DFT results

Calculations on gas-phase abstraction from SiBr4 by GeH3 to form SiBr3 and GeH3Br with transition-state theory with Eckart tunneling on PBE0-D3(BJ)//ωB97X-D3(BJ) yield a log10 of the rate constant in cm³ molecule⁻¹ s⁻¹ (100 °C, high-pressure limit) of -16.4, a log10 of the rate constant in cm³ molecule⁻¹ s⁻¹ (200 °C, high-pressure limit) of -15.7, a log10 of the rate constant in cm³ molecule⁻¹ s⁻¹ (300 °C, high-pressure limit) of -15.2 and a log10 of the rate constant in cm³ molecule⁻¹ s⁻¹ (400 °C, high-pressure limit) of -14.9.

With r2SCAN ΔSCF on r2SCAN+rVV10 geometries, we obtain for an Al atom (bonded to 3 Cl, and to O of the surface) of intact adsorbed AlCl3 on amorphous SiO2 with 4.1 F per nm² (coverage 0.69 per nm²) (remark: not checked against measurements; one small patch, and a learned potential made the glass; the surface is metastable, as it has a lower form) a core-level Al 2p3/2 binding-energy shift (relative to Al bonded to 3 Cl in gaseous AlCl3) of -1.63 eV, an initial-state part of the Al 2p3/2 shift (relative to Al bonded to 3 Cl in gaseous AlCl3) of -0.94 eV and a final-state (screening) part of the Al 2p3/2 shift (relative to Al bonded to 3 Cl in gaseous AlCl3) of -0.69 eV.

With r2SCAN+rVV10//rev-vdW-DF2, we obtain for SiH3SiH2 on Ni/Si-terminated NiSi(111) with 1.3 iPr-amd nm⁻² preadsorbed (1.54 nm² cell, iPr-amd: N,N'-diisopropylacetamidinate) (remark: the same calculation in rev-vdW-DF2 missed its lab check on clean surfaces) a formation energy (against SiH4(g) and H2(g)) of -1.26 eV.

Calculations on a C atom (bonded to N and 3 C; one of 2 alike) of intact adsorbed W(NtBu)2(NMe2)2 on bare Ir(111) slab (coverage 0.63 × 10¹⁴ cm⁻²) with r2SCAN on r2SCAN+rVV10 geometries yield a Bader charge of C (ground state) of 0.45 e and a range of the initial-state C 1s shifts over the like atoms (highest less lowest) of 0.07 eV.

With HSE06, we obtain for an O atom (bonded to 3 Al at 1.76 to 1.84 Å; 2.2 Å from the defect's centre; 2.8 Å into the amorphous Al2O3 from the interface) at an O vacancy (charge +2; 4.4 Å into the amorphous Al2O3 from the interface) in a stack of amorphous Al2O3 film on a β-Ga2O3(-201) substrate (remark: one small model of the interface; the glass has partly ordered) an intrinsic-atomic-orbital (IAO) charge of O (ground state) of -0.88 e.

With HSE06 on r2SCAN geometries, we obtain for an O atom (bonded to 2 In and 2 Zn; to 1 In and 2 Zn without the defect; 3.99 Å from the defect) at an O vacancy (charge +2; the missing O was bonded to 1 In and 3 Zn; nearest metals Zn at 2.1 Å, Zn at 2.1 Å, In at 2.5 Å, Zn at 2.8 Å and In at 3.3 Å) in amorphous indium zinc oxide with an atomic In:Zn ratio of 1:3 (remark: such values missed their lab check; a learned potential made the glass; the sign means little, as η is near 1) a quadrupole coupling C_Q of ¹⁷O of 2.26 MHz.

Calculations on interstitial O in zinc-blende AlAs in F-43m (charge -2) with r2SCAN + T-matrix (remark: not checked against measurements; the defect's scattering is probably a little low; a charged defect's resonance can depend on the cell's size) yield a lowest resonant phonon-scattering frequency (sharp or broad, from the scattering phase shifts) of 3.7 THz.

With HSE06 on r2SCAN geometries, we obtain for an In atom (bonded to 6 O; to 5 O without the defect; 1.99 Å from the defect) at an O vacancy (charge +2; the missing O was bonded to 2 In and 1 Ga; nearest metals In at 2.0 Å, Ga at 2.1 Å, In at 2.7 Å, Zn at 3.1 Å and Ga at 3.1 Å) in amorphous oxide with a metal composition of In:Ga:Zn = 4:1:1 (remark: such values missed their lab check, which had only other elements; a learned potential made the glass) a quadrupole coupling C_Q of ¹¹⁵In of 153 MHz.